Simulation summary

We ran r²SCAN+rVV10 on the etch step (*O)3SiF + HF(g) → (*O)2SiF2 + *OH (HF breaking the Si-O back bond) on OH-covered amorphous SiO$_2$ (4.1 nm⁻²) (at a site where one Si atom starts bonded to F at 1.59, O at 1.60, O at 1.63, O at 1.63 Å, 1.45 nm² cell) (remark: one patch of a glass that a learned potential made; one site of one small amorphous model; the reference surface relaxed to a lower form; the surface is metastable, as it has a lower form) and found that its transition-state Bader charge of the reacting Si atom is 3.36 e, its transition-state Bader charge of the reacting O atom is -1.59 e, its transition-state Bader charge of the reacting F atom is -0.80 e and its transition-state Bader charge of the reacting H atom is 0.69 e. We ran r²SCAN+rVV10 on the reaction [C5H9O2]* + HfCl4 → Cl* + [C5H9O2]HfCl3 at a full inhibitor layer of pivalic acid (bound by tBuCOOH + NH2* → C5H9O2* + NH3; 3.4 per nm²), less one molecule per cell, on amorphous Si$_3$N$_4$ with surface densities of 4.3 NH$_2$ and 4.3 NH per nm² (1.16 nm² cell) (remark: an unconfirmed saddle; one patch of a glass that a learned potential made; the slab has a lower form) and found that its transition-state Bader charge of the reacting Si atom is 3.01 e, its transition-state Bader charge of the reacting O atom is -1.28 e, its transition-state Bader charge of the reacting Hf atom is 2.54 e and its transition-state Bader charge of the reacting Cl atom is -0.64 e. We ran r²SCAN+rVV10 on the reaction F* + SiF3* → SiF4 (ligand's removal by a reducing agent's fragment; following SiF4 → SiF3* + F*; the grafted Si is bonded to one Ir of the surface) on adsorbate-free Ir(111) (1.02 nm² cell) and found that its transition-state Bader charge of the reacting Si atom is 3.18 e and its transition-state Bader charge of the reacting F atom is -0.84 e. When the reaction SiH4(g) → SiH3* + H* (dissociative adsorption) at two neighbouring top atoms (bare C and bare C) on 4H-SiC (000-1) surface with the remaining sites H-covered (0.98 nm² cell) is calculated with r²SCAN+rVV10 (remark: its electronic state is in doubt), the transition-state Bader charge of the reacting Si atom is 2.63 e and the transition-state Bader charge of the reacting H atom is -0.56 e. We ran r²SCAN+rVV10 on the reaction O-[C3H9Si]* + MoOCl4 → O-MoCl4(O[C3H9Si])* at a full inhibitor layer of (dimethylamino)trimethylsilane (bound by SiMe3(NMe2) + H* → SiC3H9* + C2H7N; 2.7 per nm²) on amorphous Al2O3 with 7.2 OH per nm² (1.11 nm² cell) (remark: an unconfirmed saddle; one patch of a glass that a learned potential made; the slab has a lower form) and found that its transition-state Bader charge of the reacting Si atom is 2.96 e and its transition-state Bader charge of the reacting Mo atom is 2.49 e. When the reaction C3H9Si* + H2O → C3H10Si + OH* at a full inhibitor layer of chlorotrimethylsilane (bound by SiMe3Cl → SiC3H9* + Cl*; 2.0 per nm²) on clean tungsten (110) surface (1.48 nm² cell) is calculated with r²SCAN+rVV10, the transition-state Bader charge of the reacting Si atom is 1.88 e, the transition-state Bader charge of the reacting O atom is -1.14 e and the transition-state Bader charge of the reacting H atom is 0.11 e.